At the DFT (r2SCAN) level, Al4Ir2RhTi (#166) shows an average partial charge on titanium by Bader partitioning of 1.07 e, an average partial charge on rhodium by Bader partitioning of -1.79 e, an average partial charge on iridium by Bader partitioning of -3.60 e and an average partial charge on aluminum by Bader partitioning of 1.98 e.
According to DFT (r2SCAN), Ir2Ni (#12) has a bulk elastic modulus of 306 GPa.
According to DFT (r2SCAN), Ga3Ge2La2 (#12) has a mean interband ε″ (800–2500 nm) of 27.
According to r2SCAN+rVV10, AuCsPS2Se (#12) has a band center ε_4p − E_VBM of occupied Se states of -1.54 eV, a S 3p PDOS per atom integrated over occupied states of 4.6 and a band center ε_3p − E_VBM of occupied S states of -3.05 eV.
At the DFT (r2SCAN) level, O16Rh3Sr8Ti (#121) shows a principal component of the electric field gradient at the titanium site of 1.61 ×10²¹ V/m², an asymmetry parameter of the electric field gradient at Ti of 0.00, a Ti quadrupolar coupling constant CQ (absolute value) of 9.59 MHz and a highest NQR transition frequency for Ti of 2.06 MHz.
According to DFT (r2SCAN), Al14Ca12O33 (#82) has a shear modulus of 53.7 GPa, a Young's modulus of elasticity of 138 GPa, a Poisson ratio of 0.28, a crystal density of 2.69 g/cm³, a bulk modulus −V(∂P/∂V) of 105 GPa and an elastic anisotropy index Aᵁ of 0.03. Experiment gives Al14Ca12O33 (cubic, I-43d) a density of 2.68 g/cm³ (anhydrous).
According to DFT (r2SCAN), Ni6ZnAl5 (Cmmm) has a R(450 nm) of 40 %, a R(550 nm) of 36 %, a R(633 nm) of 42 % and a R(650 nm) of 45 %.
At the r2SCAN+U level, CeGa3(BO3)4 (R32) shows a magnetic polarization J of 0.059 T.
According to r2SCAN+U shifted to the HSE06 gap, CrIrO6Y (#163) has a calculated absorption edge offset above Eg of 0.24 eV, a direct optical absorption onset E_onset at 10 μm⁻¹ of 1.65 eV, a direct absorption coefficient at 589 nm of 35 per μm and a limiting efficiency of a 0.5-micrometre-thick solar cell based on the direct absorption spectrum of 24.9 %.
According to r2SCAN+rVV10, Tl2Pb3UTe6 (C2/m) has a calculated bandgap of 0.53 eV.
According to r2SCAN+rVV10, AsCLa3 (#63) has an enthalpy of formation of -0.81 eV atom⁻¹.
According to DFT (r2SCAN), GaMnPdRh (#119) has a calculated bandgap of 0.00 eV.